Q: What does ωB97X-D3(BJ) give for the gas-phase reaction ScCl<sub>3</sub> + HBr → ScBrCl<sub>2</sub> + HCl?
A: The length of the reacting Sc–Cl bond in the first reactant is 2.27 angstrom, the Mayer bond order (MBO) of the reactive Sc–Cl bond in the first reactant is 1.09, the Sc partial charge in the first reactant (Hirshfeld scheme) is 0.70 e, the second reactant's reacting H–Br bond length is 1.42 angstrom and the H–Br Mayer bond order in the second reactant (reacting bond) is 0.99.